{"compound": "amorphous InGaZnO4", "system": "O atom (bonded to 2 In, 1 Ga and 1 Zn; 3.74 Å from the defect) at interstitial H (charge +1; as a hydroxyl; nearest metals Zn at 2.2 Å, Ga at 2.4 Å, In at 2.7 Å, Ga at 2.8 Å and In at 2.9 Å)", "method": "LAK on r²SCAN geometries", "remark": "such values missed their lab check; a learned potential made the glass", "quadrupole coupling C_Q of ¹⁷O [MHz]": 2.58}